{"compound": "2H-aluminum nitride", "system": "defect pair of a Ge substitutional on Al and a Zr substitutional on Al, charge +1, spin 1/2, about Cs symmetry, nucleus: N with 1 Ge at 1.89 Å and 3 Al at 1.91 to 1.93 Å, 5.02 Å from the atom with the most spin", "method": "HSE06", "remark": "this charge is never the stable one", "¹⁴N principal hyperfine coupling constant (smallest in magnitude) [MHz]": 4.40, "nitrogen-14 hyperfine interaction tensor eigenvalue with the middle absolute value [MHz]": 4.41, "¹⁴N hyperfine A-tensor eigenvalue with the largest absolute value [MHz]": 5.53, "core contribution to A_iso(¹⁴N) [MHz]": -0.25}